First-principles data

r²SCAN run on Sr2ZnS3 (Pnma) finished: elastic modulus c44 = 30.0 GPa, elastic modulus c55 = 35.3 GPa, elastic modulus c66 = 38.6 GPa
r2SCAN+U run on Rb2KPuF6 (C2/m, no. 12) finished: Bader volume averaged over Rb sites = 28.2 Å³, Bader volume averaged over K sites = 19.5 Å³, Bader volume averaged over Pu sites = 19.1 Å³, Bader volume averaged over F sites = 19.0 Å³
r2SCAN+rVV10 run on C5H3BrO2 (Pna2_1, no. 33) finished: electron effective mass m* = 3.70 m0
r²SCAN run on Si (I-43m, no. 217) finished: bulk modulus = 87 GPa; vs experimental value: Si (diamond, Fd-3m): bulk modulus = 99 GPa
r²SCAN run on Cu2HgSiTeS3 (Cm) finished: band gap pressure coefficient = 37.0 meV/GPa, calculated dE_g/d ln V = -2.55 eV, calculated dE_g^dir/d ln V = -2.45 eV, K = 68.7 GPa
r²SCAN run on NbRhCu (I4mm, no. 107) finished: mean imaginary part of the interband dielectric function from 800 to 2500 nm = 28
r2SCAN+rVV10 run on SrGdCuTe3 (Cmcm) finished: principal EFG component Vzz at the Sr site = -2.55 ×10²¹ V/m², quadrupole asymmetry parameter for strontium = 0.42, magnitude of the Sr quadrupole coupling constant = 18.8 MHz, position of the highest-frequency peak in the strontium NQR spectrum = 3.09 MHz, principal EFG component Vzz at the Gd site = -1.07 ×10²¹ V/m², quadrupole asymmetry parameter for gadolinium = 0.48
r²SCAN run on SrScPt2Ga (I-4m2, no. 119) finished: abs. cross section per particle volume (small sphere in water, 400–700 nm) = 19 μm²/μm³, abs. cross section per particle volume (small sphere in water, 700–1350 nm) = 8.7 μm²/μm³
r²SCAN run on TaIrAu (Imm2, no. 44) finished: L* (CIELAB colour) = 77, CIE a* = 0.00, CIE 1976 b* coordinate = -4, colour coordinate C* (CIELAB) = 5
r2SCAN+rVV10 run on Ba2PdUS5 (Cmc2_1, no. 36) finished: transport spin polarization = 6 %
r²SCAN run on MgSO4 (Pnma, no. 62) finished: elastic modulus c11 = 91.8 GPa, elastic modulus c12 = 0.9 GPa, elastic modulus c13 = 22.2 GPa, elastic modulus c22 = 106 GPa, elastic modulus c23 = 7.1 GPa, elastic modulus c33 = 83.8 GPa
r2SCAN+rVV10 run on Mn2Se3 (R-3m) finished: unscreened Drude plasma frequency ħω_p = 2.89 eV, minimum unscreened plasma energy over polarizations = 2.13 eV, lowest volume plasmon energy Ep = 18.96 eV, plasmonic figure of merit −ε′/ε″ at 633 nm = 0.17, solar absorptance at zero transmittance = 51 %, T_lum (film thickness 10 nm) = 54 %